forsterite (Mg2SiO4) by derived from a search for surface states (r2SCAN) => fraction of the bulk semilocal band gap retained at the surface 82 %
Mg2Be6Te3Se5 (space group P1, triclinic) by derived from a search for surface states (r2SCAN+rVV10) (remark: may differ on a face or cut of like energy) => fraction of the bulk semilocal band gap retained at the surface 93 %
Ga2Si3O9 (space group P-1, triclinic) by derived from a search for surface states (r2SCAN) (remark: may differ on a face or cut of like energy) => fraction of the bulk semilocal band gap retained at the surface 75 %
β-Ga2Se3 by derived from a search for surface states (r2SCAN) => fraction of the bulk semilocal band gap retained at the surface 100 %
YAuO2 (space group R-3m, rhombohedral) by derived from a search for surface states (r2SCAN) => fraction of the bulk semilocal band gap retained at the surface 99 %
CaHfN2 (space group P4/nmm, tetragonal) by derived from a search for surface states (r2SCAN) (remark: may differ on a face or cut of like energy) => fraction of the bulk semilocal band gap retained at the surface 96 %
Al2Te3 (space group Cmc21, orthorhombic) by derived from a search for surface states (r2SCAN) => fraction of the bulk semilocal band gap retained at the surface 69 %
Sr3(BO3)As (space group P63/mmc, hexagonal) by derived from a search for surface states (r2SCAN) (remark: may differ on a face or cut of like energy) => fraction of the bulk semilocal band gap retained at the surface 34 %
Ag2Ga2Te3Se (space group C2, monoclinic) by derived from a search for surface states (r2SCAN+rVV10) (remark: may differ on a face or cut of like energy) => fraction of the bulk semilocal band gap retained at the surface 100 %
Cu2BeSiSe2S2 (space group P1, triclinic) by derived from a search for surface states (r2SCAN) (remark: may differ on a face or cut of like energy; a learned potential puts a cut that couldn't be used 0.09 J/m² lower) => fraction of the bulk semilocal band gap retained at the surface 7 %
Mg3PN (space group Pnma) by derived from a search for surface states (r2SCAN) (remark: may differ on a face or cut of like energy) => fraction of the bulk semilocal band gap retained at the surface 79 %
ZnBe3Se4 (space group Pm, monoclinic) by derived from a search for surface states (r2SCAN+rVV10) (remark: may differ on a face or cut of like energy) => fraction of the bulk semilocal band gap retained at the surface 88 %
HfTe3O8 (space group Ia-3, cubic) by derived from a search for surface states (r2SCAN) (remark: may differ on a face or cut of like energy; the crystal distorts in a learned potential) => fraction of the bulk semilocal band gap retained at the surface 87 %
MgCdZn2Be4Te8 (space group P1) by derived from a search for surface states (r2SCAN) (remark: may differ on a face or cut of like energy) => fraction of the bulk semilocal band gap retained at the surface 98 %
ZnInGaP4H4 (space group Pc, monoclinic) by derived from a search for surface states (r2SCAN) => fraction of the bulk semilocal band gap retained at the surface 85 %
argyrodite Cu8SiS6 by derived from a search for surface states (r2SCAN) => fraction of the bulk semilocal band gap retained at the surface 93 %
GaAlP2 (space group Pna21, orthorhombic) by derived from a search for surface states (r2SCAN) (remark: may differ on a face or cut of like energy) => fraction of the bulk semilocal band gap retained at the surface 94 %
YAsO4 (space group P21/c, monoclinic) by derived from a search for surface states (r2SCAN) => fraction of the bulk semilocal band gap retained at the surface 94 %
Mg9Sb2PN3 (space group P4/mmm, tetragonal) by derived from a search for surface states (r2SCAN) => fraction of the bulk semilocal band gap retained at the surface 69 %
GaAlN2 (space group Pna21, orthorhombic) by derived from a search for surface states (r2SCAN) (remark: may differ on a face or cut of like energy) => fraction of the bulk semilocal band gap retained at the surface 75 %
Mg4InPTe4 (space group Cmc21) by derived from a search for surface states (r2SCAN) (remark: may differ on a face or cut of like energy) => fraction of the bulk semilocal band gap retained at the surface 100 %
In2AlP3 (space group Cc, monoclinic) by derived from a search for surface states (r2SCAN) (remark: may differ on a face or cut of like energy) => fraction of the bulk semilocal band gap retained at the surface 85 %
In2Hf3O9 (space group C2) by derived from a search for surface states (r2SCAN) => fraction of the bulk semilocal band gap retained at the surface 73 %
Sr2[B(OH)4](PO4) (space group I-4, tetragonal) by derived from a search for surface states (r2SCAN) => fraction of the bulk semilocal band gap retained at the surface 84 %